First-principles data

DFT-HSE06 predicts that hexagonal CrMoN4 (P-6m2) has a computed band gap of 0.4 eV.

DFT-HSE06 gives rhombohedral Cu3Au3Ta2Se8 (R3m) a computed band gap of 2.4 eV.

DFT-HSE06 predicts that AlTe (R-3m) has a computed band gap of 1.6 eV.

r2SCAN+rVV10 predicts that monoclinic Zr3AsS5 (C2/m) has a computed band gap of 0.3 eV.

DFT-HSE06 predicts that monoclinic beryllium orthovanadate (C2) has a computed band gap of 4.5 eV.

DFT-HSE06 gives rhombohedral MgZr(BO3)2 (R-3) a computed band gap of 6.1 eV.

DD-r2SCANH with spin-orbit coupling gives monoclinic Cs2BeGeTe4 (Cc) a computed band gap of 1.3 eV.

r2SCAN+rVV10 predicts that CaSn2S2 (P-3m1) has a computed band gap of 0.5 eV.

r2SCAN+U predicts that orthorhombic MnSnGeO5 (Pnma) has a computed band gap of 1.6 eV.

DFT-r2SCAN predicts that orthorhombic GdMnNi2Cu2 (Imm2) has a computed band gap of 0.0 eV.

DFT-r2SCAN gives hexagonal Ca3Mg6Sn2Si3 (P63/m) a computed band gap of 0.3 eV.

DFT-HSE06 gives trigonal Y2CF2 (P-3m1) a computed band gap of 1.9 eV.

DFT-HSE06 gives monoclinic TiV6O17 (C2/m) a computed band gap of 3.6 eV.

DFT-HSE06 gives rhombohedral NHF6 (R3m) a computed band gap of 5.1 eV.

r2SCAN+U predicts that triclinic Ni3MnSc4O12 (P-1) has a computed band gap of 0.2 eV.

DD-r2SCANH with spin-orbit coupling predicts that tetragonal Be2TeSe (P-4m2) has a computed band gap of 2.8 eV.

DFT-HSE06 predicts that orthorhombic Ca2BiVO6 (Cmc21) has a computed band gap of 4.2 eV.

r2SCANh gives triclinic KBi(IO3)3(OH) (P-1) a computed band gap of 4.4 eV.

r2SCAN+rVV10 gives trigonal Pd2HfS6 (P-3m1) a computed band gap of 0.7 eV.

r2SCANh gives Cs2AuCdAlSiP4 (P2) a computed band gap of 1.7 eV.

DFT-r2SCAN predicts that triclinic Mg8Ni3Mn2O13 (P1) has a computed band gap of 1.6 eV.

DFT-HSE06 predicts that monoclinic Lu3HfV3OsB16 (Pm) has a computed band gap of 0.0 eV.

DFT-HSE06 predicts that NaLa2Ga3GeAs4O2 (P3m1) has a computed band gap of 0.1 eV.

r2SCAN+U+rVV10 gives monoclinic WSCl2 (C2/m) a computed band gap of 2.3 eV.